trigonal MoN2Zn [P3m1] by SCAN+rVV10 (remark: doubtful: it includes the strain energy of another functional's geometry) -> ΔE relative to the P63/mmc configuration 466.4 meV per atom